DFT results

Ag4Ni2Te2O9 (space group No. 1), temperature: 300 by Boltzmann equation in PET-OMat, on a structure that the potential relaxed and DFT didn't -> directionally averaged lattice contribution to the thermal conductivity at 300 K (MLFF + BTE) 1.58 W m-1 K-1, MLIP-BTE lattice thermal conductivity κL in the best-conducting direction at 300 K 2.06 W m-1 K-1, κL along the lowest-κ direction at 300 K (MLIP, BTE) 0.69 W m-1 K-1, max-to-min anisotropy ratio of the phonon thermal conductivity at 300 K from BTE calculations with a machine-learned force field 2.97, MLIP-BTE average κ_lat at 300 K with no isotope scattering 1.59 W m-1 K-1, average fractional linewidth Γ/ω at T = 300 K from the phonon BTE with an ML potential 3.08 %
LaAg2GaS4 (space group No. 121) by HSE06+D3 -> calculated min. direct gap 1.43 eV, calculated electronic band gap Eg with SOC included 1.11 eV, ρ 5.59 g/cm3, E_compound − E_competing phases 58 meV atom⁻¹
(211)-oriented MgGaF3 surface (space group No. 221) by DFT (r2SCAN) (remark: perhaps lowered by a distortion) -> specific surface energy 0.37 J m-2
Fe6Ga2B (space group No. 189) by DFT (r2SCAN) -> bulk modulus B0 161 GPa